HSE06@PBE gives the (11-20) surface of ilmenite-type ZnGeO3 (R-3) (10.0 Å film) (remark: doubtful: the cells may differ in a second way, such as a distortion that only some of them made, so their differences needn't come from the stated change) a VBM depth below vacuum of 8.69 eV.
PW91 gives the (11$\bar{2}$0) ZnSnAsSb surface (R3m, rhombohedral) (thickness t = 4.3 Å) a VBM depth below vacuum of 4.86 eV.
GGA-PBE predicts that a slab cut parallel to the (11$\bar{2}$0) plane of AlBN$_2$ (slab thickness ca. 8 Å, Miller indices {110} in the underlying cubic lattice, Sb substitution at the outermost Al positions) has a VBM depth below vacuum of 5.12 eV.
r2SCAN+rVV10 gives a 2D slab of Bi$_4$Sb$_2$Te$_9$ a VBM depth below vacuum of 5.37 eV.
RPBE predicts that the (110) ScCoTe surface (F$\bar{4}$3m, cubic) (thickness t = 8.4 Å) has a VBM depth below vacuum of 3.40 eV.
HSE gives the (110) GaSb surface (thickness t = 12.8 Å) a VBM depth below vacuum of 4.85 eV. When it is measured, the ionisation energy is 4.79 eV (single crystal, (110) face, 1x1 surface).
HSE predicts that the (11$\bar{2}$0) TiSiC$_2$ surface (P3m1, trigonal) (thickness t = 9.7 Å) has a VBM depth below vacuum of 4.64 eV.
rSCAN predicts that the (11$\bar{2}$0) lonsdaleite Ge surface (8.0-Å-thick slab passivated with hydrogen) has a VBM depth below vacuum of 4.88 eV.
GGA-PBE predicts that the (100) surface of HfTiO4 (I-4m2) (3.9 Å film) has a VBM depth below vacuum of 7.22 eV.
PW91 predicts that the (11$\bar{2}$0) CaZn$_2$AsSb surface (P3m1, trigonal) (thickness t = 8.5 Å) has a VBM depth below vacuum of 4.11 eV.
GGA-PBE gives the (010) ordered Ga$_{0.4}$Al$_{0.6}$As$_{0.4}$Sb$_{0.6}$ surface (Cm, monoclinic) (thickness t = 6.4 Å) a VBM depth below vacuum of 4.96 eV.
GGA-PBEsol gives Mg3SSeTe (11-20) (P3m1) (6.4 Å thick film) a VBM depth below vacuum of 5.69 eV.
r²SCAN gives the (11$\bar{2}$0) ordered Cd$_{0.5}$Zn$_{0.5}$Se surface (R3m, rhombohedral) (thickness t = 4.2 Å) a VBM depth below vacuum of 6.09 eV.
WC predicts that the (11$\bar{2}$0) ZnSnCTe surface (R3m, rhombohedral) (thickness t = 3.8 Å) has a VBM depth below vacuum of 5.12 eV.
DFT-LDA predicts that a 2D slab of ZrSSe (Cm, monoclinic) (2L) (remark: doubtful) has a VBM depth below vacuum of 6.29 eV.
rSCAN predicts that the (110) GaAs surface (thickness t = 10.2 Å) has a VBM depth below vacuum of 5.26 eV. When it is measured, the ionisation energy is 5.47 eV ((110) face, 300 K, photoelectric threshold).
GGA-PBE gives the (10$\bar{1}$0) 2H-SiC surface (5.4-Å-thick slab passivated with hydrogen) a VBM depth below vacuum of 5.06 eV.
HSE06@PBE predicts that a 2D slab of AlN (P$\bar{6}$m2, hexagonal) (4L) (remark: doubtful) has a VBM depth below vacuum of 6.43 eV. Experiment gives AlN (P63mc) an ionisation energy of 9.5 eV (air-exposed epitaxial film, unchanged after sputter and anneal, synchrotron ARUPS).
r²SCAN gives a sheet of SnGeSeTe (Pm) (2 layers) (remark: doubtful) a VBM depth below vacuum of 3.63 eV.
r²SCAN predicts that a slab cut parallel to the (001) plane of CsI (thickness of about 12 Å, with substitution of the outermost Cs by K) has a VBM depth below vacuum of 5.93 eV.
GGA-PBEsol predicts that Cd3SSeTe (010) (Cm) (6.5 Å thick film) has a VBM depth below vacuum of 5.57 eV.
GGA-PBE predicts that the (001) CoSbS surface (P2$_1$3, cubic) (thickness t = 5.8 Å) has a VBM depth below vacuum of 4.44 eV.
HSE predicts that the (110) TiS$_2$ surface (I$\bar{4}$2d, tetragonal) (thickness t = 5.7 Å) (remark: doubtful: the cells may differ in a second way, such as a distortion that only some of them made, so their differences needn't come from the stated change) has a VBM depth below vacuum of 7.00 eV.
PBEsol+D3(BJ)-ATM gives the (110) AlAs surface (thickness t = 4.1 Å) a VBM depth below vacuum of 5.61 eV. When AlAs (F-43m) is measured, the ionisation energy is 6 eV.